First-principles data

formula  space group  system  method  mean distance to the nearest neighbour [Å]  distance between the film's outermost nuclei [Å]  shortest distance between two atoms [Å]
Pt₄NiGa  Cmmm  (100) surface plane, 7.8 Å thick film  DFT (r2SCAN)  2.585  6.103  2.566
FrRb2Br3  P-3m1  (10-10) surface, 17.1 Å film  hybrid DFT (HSE06)  3.398  15.79  3.204
ordered Mg₁.₅Zn₁.₅La  R3m  (112̄0) surface plane, 10.0 Å thick film  DFT (r2SCAN)  2.982  9.475  2.914
SnGe₂Se₂Te  Cmc2₁  (010) surface plane, 9.1 Å thick film  hybrid DFT (HSE06)  2.693  6.232  2.448